Computed values

| formula | space group | system | method | result |
|---|---|---|---|---|
| Sc<sub>5</sub>Se<sub>6</sub> | C2/m | - | isotropic Eliashberg theory in r2SCAN | r2SCAN superconducting transition temperature from isotropic Eliashberg theory including any spin-orbit correction 0.2 K |
| NbZrSi | Pnma | - | isotropic Eliashberg theory in r2SCAN | r2SCAN superconducting transition temperature from isotropic Eliashberg theory including any spin-orbit correction 0.0 K |
| Hf<sub>3</sub>YN<sub>4</sub> | R-3m | spin-orbit: if heavy | Eliashberg theory (on r2SCAN's linear response, with PBEsol's spin-orbit correction) | r2SCAN superconducting transition temperature from isotropic Eliashberg theory including any spin-orbit correction 7.2 K; anisotropic Eliashberg T<sub>c</sub> (r2SCAN, with any spin-orbit correction) 7.7 K; electron-phonon coupling constant λ 0.71; logarithmic average phonon frequency ω<sub>log</sub> 25.9 meV; r2SCAN electronic specific heat coefficient γ, including any spin-orbit correction 8.62 mJ/(mol K²); clean-limit London penetration depth (r2SCAN, with any spin-orbit correction) 36 nm |
| TiSc<sub>4</sub>N<sub>4</sub> | I4/m | - | isotropic Eliashberg theory in r2SCAN | r2SCAN superconducting transition temperature from isotropic Eliashberg theory including any spin-orbit correction 0.0 K |